Computed values

amorphous ternary oxide containing indium and zinc in a mole ratio of 2 to 1, 24 Zn atoms, defect-free, quenched sample 8 | r2SCAN with semicore states (remark: such values missed their lab check; a learned potential made the glass) | mean size of the quadrupole coupling C_Q of ⁶⁷Zn (over all) 20.7 MHz | mean size of the quadrupole coupling C_Q of ⁶⁷Zn (over the 19 bonded to 4 O) 21.3 MHz | mean size of the quadrupole coupling C_Q of ⁶⁷Zn (over the 5 bonded to 5 O) 18.5 MHz
a-InGaZnO (In:Ga:Zn = 1:4:1), 12 Zn atoms, defect-free, quenched sample 6 | r2SCAN with semicore states (remark: such values missed their lab check; a learned potential made the glass) | mean size of the quadrupole coupling C_Q of ⁶⁷Zn (over all) 23.5 MHz | mean size of the quadrupole coupling C_Q of ⁶⁷Zn (over the 9 bonded to 4 O) 25.8 MHz | mean size of the quadrupole coupling C_Q of ⁶⁷Zn (over the 3 bonded to 5 O) 16.6 MHz
a-InGaZnO (In:Ga:Zn = 3:2:1), 12 Zn atoms, defect-free, quenched sample 6 | LAK on r2SCAN geometries (remark: such values missed their lab check; a learned potential made the glass) | mean size of the quadrupole coupling C_Q of ⁶⁷Zn (over all) 21.1 MHz | mean size of the quadrupole coupling C_Q of ⁶⁷Zn (over the 7 bonded to 4 O) 20.3 MHz | mean size of the quadrupole coupling C_Q of ⁶⁷Zn (over the 5 bonded to 5 O) 22.3 MHz
amorphous ternary oxide containing indium and zinc in a mole ratio of 1 to 2, 48 Zn atoms, defect-free, quenched sample 7 | LAK on r2SCAN geometries (remark: such values missed their lab check; a learned potential made the glass) | mean size of the quadrupole coupling C_Q of ⁶⁷Zn (over all) 21.6 MHz | mean size of the quadrupole coupling C_Q of ⁶⁷Zn (over the 36 bonded to 4 O) 20.9 MHz | mean size of the quadrupole coupling C_Q of ⁶⁷Zn (over the 10 bonded to 5 O) 17.6 MHz
a-InGaZnO (In:Ga:Zn = 5:1:3), 24 Zn atoms, defect-free, quenched sample 5 | r2SCAN with semicore states (remark: such values missed their lab check; a learned potential made the glass) | mean size of the quadrupole coupling C_Q of ⁶⁷Zn (over all) 21.0 MHz | mean size of the quadrupole coupling C_Q of ⁶⁷Zn (over the 17 bonded to 4 O) 21.9 MHz | mean size of the quadrupole coupling C_Q of ⁶⁷Zn (over the 7 bonded to 5 O) 19.0 MHz
amorphous ternary oxide containing gallium and zinc in a mole ratio of 2 to 1, 24 Zn atoms, defect-free, quenched sample 4 | LAK on r2SCAN geometries (remark: such values missed their lab check; a learned potential made the glass) | mean size of the quadrupole coupling C_Q of ⁶⁷Zn (over all) 20.0 MHz | mean size of the quadrupole coupling C_Q of ⁶⁷Zn (over the 23 bonded to 4 O) 18.9 MHz
amorphous In-Zn oxide (In:Zn = 1:1), defect-free | r²SCAN (remark: such values missed their lab check; a learned potential made the glass) | mean size of the quadrupole coupling C_Q of ⁶⁷Zn (highest of 7 quenched samples) 22.6 MHz | scatter (1σ) of the mean size of the quadrupole coupling C_Q of ⁶⁷Zn (over 7 quenched samples) 1.4 MHz
a-InGaZnO (In:Ga:Zn = 5:1:6), 36 Zn atoms, defect-free, quenched sample 7 | r2SCAN with semicore states (remark: such values missed their lab check; a learned potential made the glass) | mean size of the quadrupole coupling C_Q of ⁶⁷Zn (over all) 21.2 MHz | mean size of the quadrupole coupling C_Q of ⁶⁷Zn (over the 27 bonded to 4 O) 22.0 MHz | mean size of the quadrupole coupling C_Q of ⁶⁷Zn (over the 8 bonded to 5 O) 18.7 MHz